Simulation summary

| formula | theory | shortest nearest-neighbour distance across the interface [angstrom] | interfacial dipole energy [eV] |
|---|---|---|---|
| Aea2 Si2CN4(100) with a Pm-3m YB6(110) overlayer | r2SCAN+rVV10 | 1.49 | 0.676 |